V adatom on a free-standing 1T-PtS2 monolayer with a nearest-neighbour S divacancy across the layer, one vacancy in the top and one in the bottom face; HSE06+rVV10 on r2SCAN+rVV10 geometries (remark: the same calculation in r2SCAN+rVV10 missed its lab check; may not be converged; the empty opening is metastable); energy relative to the free atom (at the transition state for passing through): -4.08 eV
amorphous In-Ga-Zn oxide (In:Ga:Zn = 2:3:1), Ga atom (bonded to 5 O; 3.12 Å from the defect) at interstitial H (charge -1; as H on metal; nearest metals In at 1.9 Å, In at 1.9 Å, In at 2.8 Å, Ga at 3.0 Å and Ga at 3.1 Å); HSE06 on r2SCAN geometries (remark: such values missed their lab check; a learned potential made the glass; usually not the lowest form at this charge; includes a lasting rearrangement of the glass); quadrupole coupling C_Q of ⁷¹Ga: 11.9 MHz
(101) surface of α-cristobalite SiO2 with a single-silanol density of 4.9 nm⁻², etch step (*CH2)SiF3 + HF(g) + NH3(g) → *CH3 + NH3(g) + SiF4(g) (HF breaking the last Si-C back bond, with NH3 as the proton's relay), simulation box with 1.63 nm² in-plane area; r2SCAN+rVV10 (remark: the saddle covers only a later part of the step; charges from the smooth valence density); Bader charge of the reacting C atom at the transition state: -1.19 e; Bader charge of the reacting Si atom at the transition state: 3.24 e; Bader charge of the reacting F atom at the transition state: -0.85 e; Bader charge of the reacting N atom at the transition state: -1.29 e
8-formula-unit SrHfO3 perovskite supercell with 1 Zn substituted for Hf and 2 La for Sr, lowest-energy configuration found, zero stress, space group P1, pseudocubic axes with a ≤ b ≤ c; LDA (remark: not checked against measurements); lattice constant a: 4.020 Å; lattice constant b: 4.030 Å; lattice constant c: 4.030 Å; volume per formula unit: 65.27 Å³; mean bond angle at the anions that join octahedra: 153.6 degrees; largest deviation of a cell angle from 90°: 0.7 degrees
one boron atom on suspended defect-free monolayer 1H-WSe2; HSE06-D3(BJ) on r2SCAN+rVV10 geometries (remark: r2SCAN+rVV10 missed the one such barrier measured; bonds of the sheet break open; the top is no saddle, but the path's highest minimum; partly strain, at r2SCAN+rVV10's lattice constant); energy relative to the free atom (at the transition state for passing through): -2.08 eV
gaseous SiMe3(NEt2), name: (diethylamino)trimethylsilane; binary-encounter-Bethe (BEB) theory on G0W0 levels//ωB97X-D3(BJ) (remark: not checked against measurements); total electron-impact ionization cross section at 70 eV: 27.7 Å²; total electron-impact ionization cross section at 100 eV: 26.7 Å²; total electron-impact ionization cross section at 200 eV: 20.8 Å²; total electron-impact ionization cross section at 500 eV: 12.0 Å²; total electron-impact ionization cross section at 1000 eV: 7.23 Å²
first transition state in the aqueous cleavage of the Si-N bond of SiF3-NHSiH3 (a cluster model of silicon nitride) by water, 6 further explicit waters, in pure water, associative path; at this point: Si-O forms and H transfer; B3LYP-D4/C-PCM (remark: the vibrations don't confirm a saddle); Si-N distance (bond to the leaving group): 1.662 Å; magnitude of the imaginary frequency: 30 cm-1; Si-O distance (forming bond): 3.325 Å; angle between the forming bond and the bond to the leaving group: 64 degrees
F-43m InSb containing 4.5×10²⁰ cm⁻³ of Sc_In defects (3.12% of In sites), neutral dopant repeated periodically, cell clamped at the dopant-free r2SCAN+rVV10 lattice, SO coupling ignored; HSE06 on r2SCAN geometries (remark: not checked against measurements); shift of the valence band edge on doping (aligned at the host's cores): -0.074 eV; spectral weight kept by the valence band edge: 95 %; share of the valence band edge on Sc: 2.8 %; shift of the conduction band edge on doping (aligned at the host's cores): 0.088 eV; spectral weight kept by the conduction band edge: 94 %; share of the conduction band edge on Sc: 0.3 %
Si(100)-(2×1), with one H on each dimer atom, reaction Si-H* + P(NMe2)3 → Si-P(NMe2)2* + HNMe2 (ligand exchange on a hydrogen-ended surface), 1.18 nm² cell; HSE06-D3(BJ)//r2SCAN+rVV10 (remark: its k-points omit Γ, so the gap may be too wide); calculated gap of the thin slab with its surface states (before the step): 2.12 eV; highest occupied level of the slab (before the step, relative to vacuum): -5.50 eV; lowest unoccupied level of the slab (before the step, relative to vacuum): -3.38 eV; calculated gap of the thin slab with its surface states (at the transition state): 1.74 eV
Mo(110) with no preadsorbed species, band of the bend of CH bonded to two C and two Mo (mixed with the C-C stretch of CH bonded to two C and two Mo; the 5th highest in wavenumber of 7 such; 2 modes per cell) at the reacting site after the step RuCp2 → Ru(C5H5)* + C5H5*, computational cell 1.1 nm² in area; r2SCAN+rVV10 (remark: not checked against measurements; the product may have lower forms); infrared intensity (per cell, field normal to the surface): 0.7 km/mol
reaction of ScCl3 with CH3SH to form Sc(CH3S)Cl2 and HCl in the gas phase; collision-limit rate theory on PW6B95-D3(BJ)//ωB97X-D3(BJ) (remark: the same calculation in ωB97M-V missed its lab check on rates; no saddle was found, and the real rate may be far lower); log10 of an upper bound on the rate constant in cm³ molecule⁻¹ s⁻¹ (100 °C, high-pressure limit): -19.7; log10 of an upper bound on the rate constant in cm³ molecule⁻¹ s⁻¹ (200 °C, high-pressure limit): -17.6; log10 of an upper bound on the rate constant in cm³ molecule⁻¹ s⁻¹ (300 °C, high-pressure limit): -16.2; log10 of an upper bound on the rate constant in cm³ molecule⁻¹ s⁻¹ (400 °C, high-pressure limit): -15.2
TiSi [Pnma], randomly placed Ti atoms on Si sites, 12.0 per 100 lattice sites, or 24% of the Si sites, begun with parallel moments, atoms at rest, averaged over directions; LDA + Kubo-Greenwood on PBEsol geometries (remark: may be somewhat high, as the method gives the perfect crystal a resistivity too; the host has few or slow carriers, so it may be off severalfold; the lattice partly rebuilt itself on relaxing; a cell changed shape, which a film might not allow; relaxed without spin); residual resistivity of one spin channel alone (spin parallel to the starting moments): 360 μΩ cm; residual resistivity of one spin channel alone (spin antiparallel to the starting moments): 360 μΩ cm